Simulation summary

Cu2HgSiS2TeSe (P1), (001)-plane biaxial strain: -4.5% | DFT-HSE06 | longest Te bond length in the first coordination shell: 2.705 Å | perpendicular strain ε⊥ along the (001) normal: 5.512 %
Fe7Co3 (P3m1) | MACE-MPA-0 (machine-learned potential) | elastic stiffness constant C11: 66.89 GPa | elastic stiffness constant C12: 206.5 GPa | elastic stiffness constant C13: 32.95 GPa | elastic stiffness constant C33: 191.1 GPa | elastic stiffness constant C44: 28.25 GPa